First-principles data

Q: What does vdW-DF2 give for rhombohedral HIrSSe (R3m, no. 160)?
A: The orientationally averaged effective hole mass (harmonic average) is 1.272 m_0, the elastic stiffness constant C11 is 119.0 GPa, the elastic stiffness constant C12 is 38.57 GPa, the elastic stiffness constant C13 is 13.92 GPa and the elastic stiffness constant C33 is 46.57 GPa.

Q: What does M05-2X give for trigonal Hg7MgSSe7 (P3m1, no. 156) (fixed MgCd7SSe7 cell)?
A: The theoretical direct gap E_g,dir is 2.576 eV.